Rb2In2Br3F3 (R3m) | PET-MAD-S 1.6 (machine-learned potential) | E_f: -2.1 eV/atom
ZrGeSi4N8 (Pm, no. 6) | GFN1-xTB (tight binding) | shear modulus (VRH average): 48.73 GPa | isotropic Young's modulus in the Voigt–Reuss–Hill (VRH) scheme: 129.5 GPa | maximum zone-centre vibrational frequency of the computational cell: 995.9 1/cm | ν_VRH: 0.329 | polycrystalline longitudinal sound velocity: 7.050 km s⁻¹ | vt (polycrystal): 3.559 km s⁻¹